Calculated properties

## hydroxylated m-ZrO₂(001) [7.5 bridging OH nm⁻², 7.5 OH nm⁻² → Br], 1.07 nm² cell
HSE06//r2SCAN+rVV10 results
valence band maximum of the slab's upper half relative to vacuum: -7.83 eV
LUMO level of the upper half of the slab relative to vacuum: -3.67 eV